r²SCAN+D4 run on SiIBr (space group Pnma) (remark: without LO-TO splitting) finished: highest-frequency Γ mode without LO–TO splitting = 520 1/cm